Simulation summary

compound  space group  method  result
titanium boride Ti3B4  Immm  HSE06 + spin-orbit coupling  thermoelectric power of the undoped crystal at room temperature 0 μV/K; thermoelectric power of the undoped crystal at 600 K -2 μV/K; thermoelectric power of the undoped crystal at 900 K -3 μV/K
lead bismuth vanadium oxide PbBiVO5  P-1  r2SCAN meta-GGA  specific heat cv at 298 K 0.291 J/(g K)